Ba-Ni-Pd-Sn compound BaNiPdSn₂ (space group I4̄m2) by DFT (r2SCAN) -> density of states at the Fermi energy including spin-orbit interaction 0.67 per eV per atom
La$_{2}$Sn$_{3}$ (space group P4/mbm) by DFT (r2SCAN) -> density of states at the Fermi energy including spin-orbit interaction 0.45 per eV per atom
YPt (space group Cmcm) by DFT (r2SCAN) -> density of states at the Fermi energy including spin-orbit interaction 0.68 per eV per atom, E$_{coh}$ (SOC) 5.92 eV atom⁻¹
Hf$_{6}$Os$_{7}$Al$_{16}$ (space group Fm$\bar{3}$m) by DFT (r2SCAN) -> density of states at the Fermi energy including spin-orbit interaction 0.53 per eV per atom, E$_{coh}$ (SOC) 5.71 eV atom⁻¹
Y$_{8}$Sn$_{5}$P (space group I$\bar{4}$) by DFT (r2SCAN) -> density of states at the Fermi energy including spin-orbit interaction 0.61 per eV per atom
KIrIn3 (space group Pm-3m) by DFT (r2SCAN) -> density of states at the Fermi energy including spin-orbit interaction 0.50 per eV per atom
Mg$_{2}$MoPt$_{9}$ (space group P4/mmm) by DFT (r2SCAN) -> density of states at the Fermi energy including spin-orbit interaction 0.72 per eV per atom
Zr$_{2}$Ta$_{3}$Ru (space group P6$_{3}$/mmc) by DFT (r2SCAN) -> density of states at the Fermi energy including spin-orbit interaction 0.51 per eV per atom, E$_{coh}$ (SOC) 6.91 eV atom⁻¹
CuAu$_{4}$Si (space group P4/mmm) by DFT (r2SCAN) -> density of states at the Fermi energy including spin-orbit interaction 0.40 per eV per atom
HfCoRuGa (space group F$\bar{4}$3m) by DFT (r2SCAN) -> density of states at the Fermi energy including spin-orbit interaction 0.08 per eV per atom
ScCoIrIn (space group F$\bar{4}$3m) by DFT (r2SCAN) -> density of states at the Fermi energy including spin-orbit interaction 0.36 per eV per atom
CrRuIr4 (space group C2/m) by DFT (r2SCAN) -> density of states at the Fermi energy including spin-orbit interaction 0.88 per eV per atom, E$_{coh}$ (SOC) 5.97 eV atom⁻¹
NiRh$_{2}$Te$_{4}$ (space group C2/m) by DFT (r2SCAN) -> density of states at the Fermi energy including spin-orbit interaction 0.30 per eV per atom
La$_{4}$PtSn$_{8}$ (space group Pmm2) by DFT (r2SCAN) -> density of states at the Fermi energy including spin-orbit interaction 0.36 per eV per atom
La$_{2}$Pd$_{4}$InSb$_{3}$ (space group P$\bar{4}$m2) by DFT (r2SCAN) -> density of states at the Fermi energy including spin-orbit interaction 0.38 per eV per atom
FePt (space group Pmma) by DFT (r2SCAN) -> density of states at the Fermi energy including spin-orbit interaction 0.54 per eV per atom, E$_{coh}$ (SOC) 5.16 eV atom⁻¹